First-principles data

PBE gives Ir substituting for Os (site 2 of 2) in OsSi (space group R3) (under +1% of biaxial strain in the (111) plane, 12.5% Ir) (remark: doubtful: the moment doesn't fit the electron count, so bands are partly filled on this k-mesh) a net μ_spin per cell of 0.740 Bohr magnetons and a highest spin moment of any atom of 0.119 Bohr magnetons.
PBEsol gives an indium-on-silicon substitution (site 3 of 3) in HfSiC₂ (space group P3m1) (site fraction 1/9) (remark: doubtful: the moment doesn't fit the electron count, so bands are partly filled on this k-mesh) a net μ_spin per cell of 0.585 Bohr magnetons and a highest spin moment of any atom of 0.051 Bohr magnetons.
HSE06 gives an indium-on-zinc substitution in ZnGa₂Se₄ (zinc gallium selenide) (space group I4̄) (+3% biaxial strain in the (001) plane, 1/5 doping) (remark: doubtful) a net μ_spin per cell of 1 Bohr magnetons.
rev-vdW-DF2+U predicts that a neutral vacancy on the magnesium sublattice (site 5 of 5) in ZnMg₅O₆ (space group Cm) (36-site supercell) has a net μ_spin per cell of 2 Bohr magnetons and a highest spin moment of any atom of 0.180 Bohr magnetons.